Simulation summary

zinc blende SiC, Br incorporated on the C sublattice (BrC), net charge +1 e
functional: r²SCAN
distance between Br and its 4 nearest Si neighbours: 2.37 Å
Br–Si bond-stretching force constant (4 nearest Si neighbours): 4.0 eV/Å²